First-principles data

substitutional F on the O site in amorphous In-Ga-O (In:Ga = 3:1), at an O site with original In–O bond lengths of 2.06, 2.07 and 2.10 Å
functional: r²SCAN
remark: a learned potential made the glass; not checked against measurements; one site in one model
Fermi level, counted upwards from the conduction band minimum, at which the ion takes two electrons and parts into a neutral O vacancy and a distant ion (charge +1): 1.17 eV

substitutional fluorine impurity (F_O) in amorphous In-Ga-Zn-O of composition In:Ga:Zn = 1:3:2, O site, defect-free cell: d(O–Ga) = 1.84, 2.01 Å, d(O–Zn) = 1.98, 2.16 Å
functional: r²SCAN
remark: a learned potential made the glass; not checked against measurements; one site in one model
Fermi level, counted upwards from the conduction band minimum, at which the ion takes two electrons and parts into a neutral O vacancy and a distant ion (charge +1): 0.29 eV